DFT results

Formula & Symmetry & Functional & Remark & Total magnetic moment per atom [μB per atom] \\
\hline
FeScH$_3$ & No. 221 & r²SCAN & - & 0.00 \\
Ir$_4$LaCa & No. 166 & r²SCAN & - & 0.00 \\
PtTbAs & No. 186 & r²SCAN & 4f moments left out & 0.00 \\
RbCuO & R-3c & GGA-PBE & - & 0.00 \\
LaHg2 & P6/mmm & GGA-PBE & - & 0.00 \\
Ga$_2$W$_4$VTa & No. 115 & r²SCAN & - & 0.00 \\
calcium zirconium oxide & No. 161 & r²SCAN & - & 0.00 \\
CuSi$_2$P$_3$ & No. 44 & HSE & - & 0.00 \\
AgBaSeF & No. 67 & HSE & - & 0.00 \\
lithium metathioborate & No. 33 & GGA-PBE & - & 0.00 \\
Ca3Cu4Si2 & C2 & r²SCAN & - & 0.00 \\
SrHgO2 & R-3m & r2SCANh & - & 0.00 \\
Cs4CdP2 & R-3m & r²SCAN & - & 0.00 \\
NaFr$_2$SbCl$_6$ & No. 166 & HSEsol & - & 0.00 \\
Be$_2$MgP$_2$ & No. 164 & r²SCAN & - & 0.00 \\
V$_2$NiSe$_4$ & No. 12 & GGA-PBE & - & 0.00 \\